{"formula": "distorted cubic TaN(100) without adsorbates", "case": "surface Ta atom (bonded to 5 N, and to F of the adsorbate; 0.5 Å below the adsorbate-free surface's top heavy atom; one of 3 alike) beside reacted hexafluorobutadiene (split into C4F2 (on N and Ta) and 4 × F (on Ta)), adsorption density 0.65 nm⁻²", "xc": "PBEsol ΔSCF on r2SCAN+rVV10 geometries", "remark": "its lab check passed, but had no case like this; the thin slab distorts; the surface is metastable, as it has a lower form; the slab is probably too thin, so it may be 0.4 eV off; other products may be lower", "Ta 4f7/2 core-level shift with respect to the substrate line [eV]": 0.13}